compound	space group	case	method	remark	result
CuK2Na2PdS4	Cm	-	optB88-vdW	-	density of states within about 0.2 eV of the Fermi level 0.266 states/eV per atom
Ga5N4P	I-4m2	constrained to the Al5N4P lattice	vdW-DF2	-	density of states within about 0.2 eV of the Fermi level 0.039 states/eV per atom
AlBCu2Se4	Ama2	-	PBEsol0	-	calculated smallest direct gap 1.650 eV
HfN2SiV4	P-6m2	-	r2SCAN+rVV10	-	volume 12.0 Å³ per atom
As3Ga4N	Cm	-	r²SCAN	-	lattice constant a 12.59 Å; lattice constant b 3.819 Å; lattice constant c 6.607 Å; density 5.508 g/cm³; mean distance to the nearest neighbour 2.208 Å; β of the conventional cell 100.6 °
CrRhTa2V2	P-1	-	GGA-PBEsol	-	density of states within about 0.4 eV of the Fermi level 0.800 states/eV per atom; energy relative to the Amm2 order 24.83 meV/atom
Ge2WZr2	P4/mbm	-	HSE12s	-	density of states within about 0.2 eV of the Fermi level 0.228 states/eV per atom
O8TiZr3	P-43m	+1.2% equibiaxial strain in (001)	HSE06	-	calculated smallest direct gap 5.158 eV; energy relative to the unstrained cell 3.929 meV/atom; mean in-plane stress, positive in tension 5.089 GPa
S3SnZn	R-3	-	GGA-PBEsol	-	volume 21.2 Å³ per atom
S2Sc6Se2Te5	C2/m	at 1 GPa	HSE06+D3	-	volume 26.4 Å³ per atom
NbS2Se2V	P-3m1	AFM, alternating (0001) planes	GGA-PBEsol	-	net moment 0.00 μB per atom
K2Ag2TiSe4	C222	-	TASK	doubtful	mean electron mass 2.08 electron masses
CaI2PbSe2Tl2	R3m	-	HSE06	-	calculated band gap 1.64 eV
triclinic CaGe2O5	-	-	r²SCAN	-	hole mass (harmonic mean over directions) 2.749 m_e
AlCoNb	P63/mmc	constrained to the NbRuCo lattice	r2SCAN+rVV10	-	net moment 0.00 μB per atom
S3SeZr2	C2/m	-	HSE06+D3(BJ)	-	calculated band gap 1.21 eV
CdGeO6Te	P-31m	-	HSE06+D3(BJ)	-	density of states within about 0.4 eV of the Fermi level 0.498 states/eV per atom
Ca4O10Ti3	I4/mmm	at 5 GPa	r²SCAN	-	volume 11.6 Å³ per atom
GeSb2Te4	R3m	+1.5% shear strain between [1-100] and [0001]	r2SCAN+rVV10	-	mean distance to the nearest neighbour 2.965 Å; shortest distance from Ge to its first shell of neighbours 2.816 Å; longest distance from Ge to its first shell of neighbours 2.816 Å
Sn3S2Te4	P3m1	+4.5% uniaxial strain along [11-20]	rev-vdW-DF2	-	lattice constant a 4.124 Å; lattice constant c 17.09 Å; density 6.124 g/cm³; mean distance to the nearest neighbour 2.864 Å; shortest distance from Te to its first shell of neighbours 2.923 Å; longest distance from Te to its first shell of neighbours 3.086 Å
LiPdPt2Sc4	R-3m	-	GGA-PBEsol	-	volume 17.4 Å³ per atom
BaBiCdH	P4/nmm	constrained to the BaCdBiF lattice	optB86b-vdW	doubtful: the gap is so narrow that the bands may be crossed or inverted	calculated band gap 0.10 eV
CGaTi3	Pm-3m	-	OFR2	-	density of states within about 0.2 eV of the Fermi level 0.601 states/eV per atom
Ba2FeH6	Fm-3m	-	PET-OMat-S (machine-learned potential)	-	bulk modulus 41 GPa
Ag3Pt	Pm-3m	-	PET-OMAD-S (machine-learned potential)	-	bulk modulus 145 GPa
Sn3O4	P21/c	+1.5% uniaxial strain along [001]	r2SCAN+rVV10	-	volume 16.2 Å³ per atom
NbO6W2	P42/mnm	-	r2SCAN+rVV10	-	density of states within about 0.4 eV of the Fermi level 0.422 states/eV per atom
Mg4Se2I3Br	Cm	-	optB86b-vdW	-	hole mass (harmonic mean over directions) 0.568 m_e
Ga3N2P	Cmc21	-	GGA-PBEsol	-	hole mass (harmonic mean over directions) 0.375 m_e
BaMn2PSb	I4mm	AFM, alternating (100) planes	MVS	-	largest spin moment on one atom 3.793 μB
AlCoLiNb	P42/mmc	-	LAK	-	net moment 0.16 μB per atom
Cu4GeSb3	Pm-3m	-	GGA-PBEsol	without LO-TO splitting	top optical phonon 195 cm⁻¹